Calculated properties

[HSE06 hybrid DFT] tetragonal CoNiCu3Al5 (P4mm, No. 99), (110) surface plane, 4.1 Å film (remark: doubtful: it includes the strain energy of another functional's geometry): E_surf = 1.33 J/m²
[GW (G0W0@r2SCAN)] CaGa4O7 (C2/c), Rh substituting for Ga (site 2 of 2), 1 in 8: calculated highest occupied to lowest unoccupied eigenvalue gap = 2.626 eV
[SCAN+rVV10] monoclinic Lu4SiCCl4 (P2/m, No. 10): V/N = 21.9 Å³/atom
[HSE06 hybrid DFT] rhombohedral Cd2Zn2S3Se (R3m, No. 160), (11-20) surface plane, 8.0 Å film: calculated lowest direct band-gap energy E_dir = 2.797 eV
[r2SCAN+rVV10] monoclinic SrMn2F6 (C2/m, No. 12) (remark: not the ground state): electron effective mass m* = 0.57 m₀
[DFT (PBEsol)] orthorhombic Ba3SrSeTe3 (Amm2, No. 38): transverse sound velocity v_t of the polycrystalline aggregate = 1.954 km/s, elastic-constant Debye temperature T_D = 191.0 K
[DFT (PBEsol)] orthorhombic Sc2Cu2Sn (Cmmm, No. 65), (110) surface plane, 11.9 Å film: WF = 3.42 eV
[DFT (PBEsol)] orthorhombic Ag2NiGaF8 (Cmmm, No. 65): longitudinal wave speed c_L in a polycrystal = 4.136 km/s, transverse sound velocity v_t of the polycrystalline aggregate = 1.584 km/s, elastic-constant Debye temperature T_D = 225.1 K